Simulation summary

r²SCAN+D3(BJ) predicts that Ti3S5Te in #157 (lattice fixed to that of Hf3S5Te) has a mean distance to the nearest neighbour of 2.490 Å and a mean distance from the Ti site to its 6 nearest neighbours of 2.529 Å. r²SCAN+rVV10 gives GeAs2Te4 in #166 (under biaxial strain of +1% in the (0001) plane, other dimensions fixed) a mean distance to the nearest neighbour of 2.890 Å, a shortest distance from Te to its first shell of neighbours of 2.844 Å and a longest distance from Te to its first shell of neighbours of 3.016 Å. r2SCAN gives In2AgAu2Co in #160 (lattice fixed to that of PdAu2AgIn2) a mean distance to the nearest neighbour of 2.730 Å and a mean distance from the Co site to its 7 nearest neighbours of 2.800 Å. PBEsol gives 1T-NiLi2O2 (120° spiral spin structure) a mean distance to the nearest neighbour of 1.935 Å.